## lone Sn in HfO2 at Δμ(O) = −3 eV
HSE06 results
depth of the first electron: 0.812 eV
optical depth of the first electron: 2.05 eV
binding energy: 0.000 eV